Computed values

## m-HfO2, hafnium interstitial, charge -1, spin 1/2, about C1 symmetry, nucleus: O with 5 Hf at 2.12 to 2.30 Å, 2.19 Å from the atom with the most spin
HSE06 results
p contribution to the site's PAW-sphere spin magnetisation: 0.003 electrons

## α-quartz SiO2 (P3221), interstitial C
HSE06 results
remark: a lower state may be missing; the host's gap may be too narrow; this method missed its lab check
(2+/0) defect level above the top of the valence band: 2.82 eV
(2+/0) defect level below the bottom of the conduction band: 5.01 eV
(0/1-) defect level above the top of the valence band: 5.60 eV
(0/1-) defect level below the bottom of the conduction band: 2.23 eV
(1-/2-) defect level above the top of the valence band: 6.87 eV
(1-/2-) defect level below the bottom of the conduction band: 0.95 eV